| crystal | case | theory | remark | peak interlayer shear stress (out of AbbA BcA stacking) [MPa] |
|---|---|---|---|---|
| bilayer of HfSSe (S-Hf-Se from the bottom) on GaSe sliding from AbbA BcA to AbbA CaB stacking | registry given bottom first, anions in caps, strained to a shared lattice constant a | DFT-LDA | not checked against measurements | 382 |